Simulation summary

CaCdZn2S4 (Amm2, orthorhombic) (uniaxial strain ε = -1.5% along [100]) was studied in PBEsol, where its V/N equals 22.8 Å3/atom.
NaScSSe (P3m1) was studied in mBEEF (remark: doubtful), where its electron effective mass m* equals 1.35 m₀.